DFT results

formula; symmetry; case; functional; result
Ta; Im-3m; iridium replacing tantalum at the 71-degree mixed (1/2)⟨111⟩ dislocation, dislocation with b = 1/2⟨111⟩ lying along ⟨111⟩ in the (110) slip plane, defect–image distance 8.5 Å along the line; PBEsol; "Ir nearest-neighbour distance in bulk 2.80 Å; net charge on the iridium atom from Löwdin population analysis, in the bulk 0.33 e"
Si; Fd-3m; Si-site Ir impurity at the 90-degree Shockley partial dislocation, Burgers vector 1/6⟨112⟩, line along ⟨110⟩, glide plane (111), core structure: glide set, with the double-period reconstruction, one defect per 15.4 Å of line; r2SCAN; "shortest interatomic distance to Ir at the core in charge state -1 2.25 Å; Löwdin atomic charge of Ir at the dislocation core (defect charge state -1) 0.25 e; lowest-energy site to core center distance (q = -1) 0.1 Å; percentage excess in Voronoi volume, in the pristine core, at its preferred site in charge state -1 2.3 %"
Al; Fm-3m; Ir on Al's site at the 1/2⟨110⟩ 60° dislocation, Burgers vector 1/2⟨110⟩, line along ⟨110⟩, glide plane (111), one defect per 8.5 Å of line; PBEsol; "dNN(Ir) at the dislocation core 2.63 Å; Loewdin partial charge of the iridium atom at the dislocation core 0.26 e; distance from the dislocation core center to the most stable site 2.9 Å; excess Voronoi volume of its most stable site in the clean dislocation core -2.3 %"
Pd; Fm-3m; Ir_Pd at the 1/2⟨110⟩ edge dislocation, dislocation with b = 1/2⟨110⟩ lying along ⟨112⟩ in the (111) slip plane, defect–image distance 9.5 Å along the line; PBEsol; "dNN(Ir) at the dislocation core 2.58 Å; Loewdin partial charge of the iridium atom at the dislocation core 0.18 e; distance from the dislocation core center to the most stable site 4.2 Å; excess Voronoi volume of its most stable site in the clean dislocation core -2.2 %"